Calculated properties

According to PBE0-D3(BJ), gaseous ZrCp2(OEt)2 has a shortest Zr–C bond distance between the central atom and a ligand of 2.541 angstrom, a longest Zr–C coordination distance at the Zr center of 2.569 angstrom, a Zr-L bond length (L bound through O) of 1.958 angstrom, an IAO atomic charge at the Zr center of 1.45 e and a QTAIM atomic charge q(Zr) at the central atom of 2.36 e.
According to PBE0-D3(BJ), gaseous ZrCp2(OiPr)2 has a shortest Zr–C bond distance between the central atom and a ligand of 2.542 angstrom, a longest Zr–C coordination distance at the Zr center of 2.567 angstrom, a Zr-L bond length (L bound through O) of 1.955 angstrom, an IAO atomic charge at the Zr center of 1.45 e and a QTAIM atomic charge q(Zr) at the central atom of 2.36 e.
According to ωB97X-D3(BJ), gaseous ZrCpBr2 (name: dibromo(cyclopentadienyl)zirconium) has a minimum center–ligand bond length r(Zr–C) of 2.433 angstrom, a longest center-to-ligand Zr–C distance of 2.485 angstrom, a Zr–Br interatomic distance (central atom to ligand) of 2.510 angstrom, an angle Br-Zr-Br of 119 degrees, a lowest value of ∠Br–Zr–Cp of 119 degrees and a maximum Br–Zr–Cp angle of 122 degrees.
At the ωB97X-D3(BJ) level, gaseous Zr(MeCp)2Me (name: methylbis(methylcyclopentadienyl)zirconium) shows a minimum center–ligand bond length r(Zr–C) of 2.280 angstrom, a longest center-to-ligand Zr–C distance of 2.524 angstrom, a C-Zr-MeCp angle of 110 degrees and a MeCp-Zr-MeCp angle of 140 degrees.
At the ωB97X-D3(BJ) level, gaseous Zr(MeCp)2Me(OMe)⁺ (doublet, cation of: methoxo(methyl)bis(methylcyclopentadienyl)zirconium) shows a minimum center–ligand bond length r(Zr–C) of 2.448 angstrom, a longest center-to-ligand Zr–C distance of 2.681 angstrom, a zirconium–oxygen distance of 1.913 angstrom, a C-Zr-MeCp angle of 105 degrees, a ∠C–Zr–O of 85 degrees and a MeCp-Zr-MeCp angle of 131 degrees.